Simulation summary

Formula; Case; Theory; Remark; Result
SiCl₄ on Si-terminated CoSi₂(111) with 9.0 Cl atoms per nm² preadsorbed; 1.12 nm² cell; RPBE//rev-vdW-DF2; "the same calculation in rev-vdW-DF2 missed its lab check on clean surfaces; the surface itself rearranges; may include a further rebuilding of the surface"; "adsorption energy (negative if bound) 0.19 eV; change in adsorption energy from the clean surface (positive if weaker) -0.03 eV"
pyridine adsorbed on AlN(10-10), with one F on each top Al and one H on each top N; coverage 1.08 per nm², intact; RPBE-D3//r2SCAN+rVV10; not checked against measurements; adsorption energy (negative if bound) -0.64 eV
PH₃ adsorbed on α-Al₂O₃(11̄02) fluorinated to 8.2 terminal (μ1) F and 8.2 bridging F per nm²; coverage 0.82 per nm², intact; rev-vdW-DF2//r2SCAN+rVV10; "not checked against measurements; the surface is metastable, as it has a lower form; a bond of the surface opens"; adsorption energy (negative if bound) -0.59 eV
SiCl₄ on (CH₃)₃CN-precovered (2.4 nm⁻²) Si-terminated tetragonal MoSi₂(112); 1.65 nm² cell; r2SCAN+rVV10//rev-vdW-DF2; the same calculation in rev-vdW-DF2 missed its lab check on clean surfaces; adsorption energy (negative if bound) -0.41 eV
RuCp2 adsorbed on Ge(110), with one H on each top Ge atom; coverage 0.74 per nm², intact; rev-vdW-DF2//r2SCAN+rVV10; not checked against measurements; adsorption energy (negative if bound) -0.37 eV
Si₃H₈ adsorbed on Ni/Si-terminated NiSi(111) precovered with 0.6 iPr-dad per nm²; 1.54 nm² cell, iPr-dad: 1,4-diisopropyl-1,4-diazabutadiene; r2SCAN+rVV10//rev-vdW-DF2; "the same calculation in rev-vdW-DF2 missed its lab check on clean surfaces; an adsorbed state may be short-lived"; adsorption energy (negative if bound) -0.64 eV
CH3 adsorbed on Al-terminated Al3Ta(110) precovered with 8.6 CH3O per nm²; 1.4 nm² cell; r2SCAN+rVV10//rev-vdW-DF2; "the same calculation in rev-vdW-DF2 missed its lab check on clean surfaces; the surface itself rearranges; the layer rearranges into a higher form than its reference, and a lower one may exist; the layer has a lower arrangement that the search missed"; "adsorption energy (negative if bound) -1.41 eV; change in adsorption energy from the clean surface (positive if weaker) 0.53 eV"
O2 adsorbed on Al/Cu-terminated θ-CuAl2(101); -; optB88-vdW//rev-vdW-DF2; "the same calculation in rev-vdW-DF2 missed its lab check; some starts fell apart, so it may be short-lived"; "adsorption energy (negative if bound) -3.22 eV; formation energy (against H2O(g) and H2(g)) 1.55 eV"
SiH₃CH₃ on the Si-terminated RhSi(011) surface (MnP type, axes b < a < c) with a precoverage of 12.6 Si per nm²; 1.58 nm² cell; optB88-vdW//rev-vdW-DF2; "the same calculation in rev-vdW-DF2 missed its lab check on clean surfaces; the search may have missed a lower arrangement of the layer"; adsorption energy (negative if bound) -0.42 eV
aniline adsorbed on bare amorphous HfO2; coverage 0.84 per nm², intact; r2SCAN+rVV10; "not checked against measurements; one small patch, and a learned potential made the glass"; adsorption energy (negative if bound) -2.13 eV
chd adsorbed on Ru(0001) precovered with 1.3 dmpd per nm²; 1.59 nm² cell, chd: 1,3-cyclohexadiene, dmpd: 2,4-dimethylpentadienyl; rev-vdW-DF2; this method missed its lab check on clean surfaces; adsorption energy (negative if bound) -2.12 eV
RuF₅ on Ru/Si-terminated RuSi(110) (CsCl type) with 10.3 H/nm² precoverage; 0.97 nm² cell; rev-vdW-DF2; "this method missed its lab check on clean surfaces; the layer rearranges into a higher form than its reference, and a lower one may exist; it may split as it lands"; adsorption energy (negative if bound) -4.18 eV
AlMe2(OiPr) adsorbed on bare Cu(100); coverage 0.99 per nm², intact; vdW-DF2; "the same calculation in r2SCAN+rVV10 missed its lab check; counts from the monomer, though the vapour can be largely dimers"; adsorption energy (negative if bound) -0.80 eV
CH₃CH(CH₃)OH adsorbate on Rh(111) with an existing adlayer of 1.9 C5H4Me per nm²; 1.57 nm² cell; optB88-vdW//rev-vdW-DF2; the same calculation in rev-vdW-DF2 missed its lab check on clean surfaces; adsorption energy (negative if bound) -0.84 eV
Si2H6 adsorbed on Si-terminated PtSi(011) (axes b < a < c) precovered with 4.4 PF3 per nm²; 1.58 nm² cell; RPBE//rev-vdW-DF2; "the same calculation in rev-vdW-DF2 missed its lab check on clean surfaces; the layer rearranges into a lower form than its reference; the search may have missed a lower arrangement of the layer"; "adsorption energy (negative if bound) 0.19 eV; change in adsorption energy from the clean surface (positive if weaker) -0.03 eV"
cyclo[CH(SiH3)CHCHCHCH] adsorbed on Si-terminated ZrSi2(021) (axes c < a < b); -; r2SCAN+rVV10//rev-vdW-DF2; the same calculation in rev-vdW-DF2 missed its lab check; "adsorption energy (negative if bound) -1.54 eV; formation energy (against SiH4(g), CH4(g) and H2(g)) 5.22 eV"
AlH(N(CH₃)₂)2 adsorbed on the mixed Al/Ru termination of RuAl(110); -; optB88-vdW//rev-vdW-DF2; the same calculation in rev-vdW-DF2 missed its lab check; "adsorption energy (negative if bound) -3.40 eV; formation energy (against Al(s), CH4(g), NH3(g) and H2(g)) -0.02 eV"
SiH3CH3 adsorbed on Si-terminated C54-TiSi2(111) precovered with 17.6 Ti per nm²; 1.36 nm² cell; RPBE//rev-vdW-DF2; "the same calculation in rev-vdW-DF2 missed its lab check on clean surfaces; the program warned about an electronic state; an adsorbed state may be short-lived; it may split as it lands"; adsorption energy (negative if bound) -1.40 eV
Mo(CH₂CHCH₂)₄* on NH-precovered Mo(110), 9.1 NH nm⁻²; 1.75 nm² cell; optB88-vdW//rev-vdW-DF2; "the same calculation in rev-vdW-DF2 missed its lab check on clean surfaces; the layer rearranges into a higher form than its reference, and a lower one may exist; the layer has a lower arrangement that the search missed"; "adsorption energy (negative if bound) -1.20 eV; change in adsorption energy from the clean surface (positive if weaker) 0.96 eV"
Al(CH₃)₂F adspecies on the Al termination of NiAl(100); -; rev-vdW-DF2; "this method missed its lab check; some starts fell apart, so it may be short-lived"; "adsorption energy (negative if bound) -1.81 eV; formation energy (against Al(s), CH4(g), HF(g) and H2(g)) -1.90 eV"
Ta(NtBu)(NEt2)3 adsorbed on Si(100)-(2×1), with one F on each dimer atom; coverage 0.42 per nm², intact; RPBE-D3//r2SCAN+rVV10; "not checked against measurements; at best metastable, as a reacted form is lower in r2SCAN+rVV10"; adsorption energy (negative if bound) -0.47 eV
NF₃ on rutile SnO₂(110) with a fluorinated surface of 4.7 terminal and 4.7 bridging F per nm²; coverage 0.78 per nm², intact; ωB97M-V//r2SCAN+rVV10; "not checked against measurements; depends on the slab's thickness"; adsorption energy (negative if bound) -0.22 eV
SiI₃OCH₃(ads) on HfSi(210) (Si-term., b < c < a); -; rev-vdW-DF2; "this method missed its lab check; an adsorbate has partly split; some starts fell apart, so it may be short-lived"; "adsorption energy (negative if bound) -2.67 eV; formation energy (against CH4(g), H2O(g), SiH4(g), HI(g) and H2(g)) -4.44 eV"
SiH₂I₂ on Si-terminated Mo₃Si(110) with 14.8 F atoms per nm² preadsorbed; 1.35 nm² cell; rev-vdW-DF2; "this method missed its lab check on clean surfaces; the surface itself rearranges; the layer rearranges into a lower form than its reference; an adsorbed state may be short-lived; it may split as it lands; may include a further rebuilding of the surface"; adsorption energy (negative if bound) -0.38 eV